Crystal	Symmetry	System	Theory	Remark	Result
CoW<sub>2</sub>Cl<sub>10</sub>	Cc, monoclinic	-	r2SCAN+U+rVV10	-	exfoliation energy normalised by in-plane area 12.3 meV/Å^2; per-atom exfoliation energy 52 meV/atom; exfoliation energy from a more stable stacking 12.9 meV/Å^2; vacuum level difference between the two sides of the monolayer 0.02 eV
barium chloroplatinate	C2/c, monoclinic	chlorine interstitial (Cl<sub>i</sub>), host decomposition products as atomic reservoirs	r2SCAN+rVV10 with HSE06 band edges	-	formation energy with the Fermi level at midgap 1.98 eV
TiNb<sub>3</sub>B<sub>4</sub>	Pmm2, orthorhombic	(100) slab, terminated by TiNbB<sub>2</sub> over Nb<sub>2</sub>B<sub>2</sub>	r2SCAN meta-GGA	-	work function 3.61 eV
Lu<sub>2</sub>ZnO<sub>4</sub>	C2/m, monoclinic	(311) slab, terminated by 2 Lu over ZnO<sub>4</sub>, from the bulk band edges	HSE06 hybrid DFT	-	ionisation energy 6.03 eV
K<sub>2</sub>Mg<sub>2</sub>AsP	P4mm, tetragonal	carbon dopant on a phosphorus site (C<sub>P</sub>), Δμ at the growth limit of lowest defect ΔH<sub>f</sub>	r2SCAN+rVV10 with HSE06 band edges	-	formation energy with the Fermi level at midgap 2.35 eV
thorium nitride bromide	P4/nmm, tetragonal	hydrogen interstitial (H<sub>i</sub>)	HSE06 hybrid DFT	-	charge-state transition level (+/-) referenced to the VBM 2.51 eV; charge-state transition level (+/-) under the CBM 1.11 eV
Cu2O	Pn-3m	vacancy of O next to interstitial H	r2SCAN meta-GGA	-	metastable charge-state transition level (0/-) referenced to the VBM 0.71 eV
Ag<sub>2</sub>InBSe<sub>4</sub>	I-4, tetragonal	(110) slab, terminated by Se over AgIn, from the bulk band edges	HSE06 hybrid DFT	-	EA 4.37 eV
silicon-I	-	complex formed by substitutional aluminum and substitutional gold (Al<sub>Si</sub>–Au<sub>Si</sub>)	r2SCAN meta-GGA	-	binding energy E<sub>b</sub> (energy cost of separating the pair) for (Al<sub>Si</sub>-Au<sub>Si</sub>)<sup>0</sup> from Al<sub>Si</sub><sup>-</sup> + Au<sub>Si</sub><sup>+</sup> 1.03 eV; binding energy E<sub>b</sub> (energy cost of separating the pair) for (Al<sub>Si</sub>-Au<sub>Si</sub>)<sup>-</sup> from Al<sub>Si</sub><sup>-</sup> + Au<sub>Si</sub><sup>0</sup> 0.69 eV; binding energy E<sub>b</sub> (energy cost of separating the pair) for (Al<sub>Si</sub>-Au<sub>Si</sub>)<sup>2-</sup> from Al<sub>Si</sub><sup>-</sup> + Au<sub>Si</sub><sup>-</sup> 0.40 eV
LiBeN	P2<sub>1</sub>/c, monoclinic	lithium interstitial (Li<sub>i</sub>), Δμ at the growth limit of lowest defect ΔH<sub>f</sub>	r2SCAN with HSE06 band edges	further charges may be stable	E<sub>f</sub>(q = +1, E<sub>F</sub> = E<sub>VBM</sub>) -1.09 eV
hexagonal lanthana	P-3m1, trigonal	complex formed by a germanium dopant on a lanthanum site and a lanthanum-site vacancy (Ge<sub>La</sub>–V<sub>La</sub>)	HSE06 hybrid DFT	some electrons of Ge_La–v_La(-6) may be the host's own; Ge_La–v_La(-6) may not be converged; Ge_La–v_La can rearrange into a lower defect; the host may rearrange around Ge_La–v_La(-6); shallow levels aren't counted	most negative thermodynamically stable charge state -6 e
Nb<sub>3</sub>Sn<sub>0.75</sub>Rh<sub>0.25</sub>	Pm-3n, cubic	statistically disordered mixed crystal	r2SCAN meta-GGA	-	mixing enthalpy ΔH<sub>mix</sub> 12.0 meV/atom; Ω (regular solution model) 0.257 eV per shared site; net spin magnetic moment per atom 0.00 μB/atom; mass density 8.96 g/cm3; relative volume of mixing ΔV<sub>mix</sub>/V<sub>Vegard</sub> -0.1 %
MnNi<sub>4</sub>	I4/m, tetragonal	(101) slab, terminated by half a plane of Mn over Ni	r2SCAN meta-GGA	-	work function 4.06 eV
kappa-aluminum oxide	-	oxygen-site vacancy (V<sub>O</sub>), 4a position with (x, y, z) = (0.02, 0.17, 0.14)	r2SCAN with HSE06 band edges	-	charge-state transition level (2+/+) referenced to the VBM 3.06 eV; charge-state transition level (2+/+) under the CBM 3.93 eV; charge-state transition level (+/0) referenced to the VBM 3.39 eV; charge-state transition level (+/0) under the CBM 3.61 eV; charge-state transition level (0/-) referenced to the VBM 6.59 eV; charge-state transition level (0/-) under the CBM 0.41 eV
rhombohedral BTO	-	chromium interstitial (Cr<sub>i</sub>)	r2SCAN with HSE06 band edges	further charges may be stable	charge-state transition level (3+/2+) referenced to the VBM 1.68 eV; charge-state transition level (3+/2+) under the CBM 2.28 eV
La2O2Te	I4/mmm	(001) surface, ending in half a plane of Te over La	r2SCAN meta-GGA	-	depth of empty surface states below the conduction band minimum 0.24 eV; scalar surface stress ½ Tr f (positive if tensile) 0.0 N/m